At the DFT-PBEsol level, CsKLuInCl6 (#146) (keeping the CsKScInCl6 lattice) (remark: without LO-TO splitting) shows a highest phonon wavenumber at q = 0 (without LO–TO splitting) of 280 1/cm.